When a single Ru adatom on Ru(0001) with a 3:1 Ru:Mg mixed surface layer is calculated with transition-state theory on r2SCAN+rVV10 with PBEsol's prefactor (remark: not checked against measurements; the slab's magnetism may be an artefact; the added element's arrangement is assumed), the surface-diffusion hop rate per path, lowest-barrier direction, 25 °C is 3.4e-17 s⁻¹, the surface-diffusion hop rate per path, lowest-barrier direction, 100 °C is 2.4e-11 s⁻¹, the surface-diffusion hop rate per path, lowest-barrier direction, 250 °C is 0.00011 s⁻¹ and the surface-diffusion hop rate per path, lowest-barrier direction, 400 °C is 0.55 s⁻¹.